With r²SCAN+rVV10, we obtain for Cu2HgGeS4(110) grown on InSb(110) a work of separation of 0.63 J/m², a shortest distance across of 2.51 Å and an interface dipole of 0.92 eV.
Calculations on the PdSn3–6H-SiC(000-1) interface with DFT-r2SCAN yield an interface energy of 1.65 J/m².